Compound & Space group & Method & Result \\
\hline
Ir$_2$TaTi & Pm, No. 6 & DFT-LDA & mean atomic volume 15.1 Å^3/atom \\
IrV & Pm$\bar{3}$m, No. 221 & SCAN & ΔH$_f$ -0.42 eV atom⁻¹ \\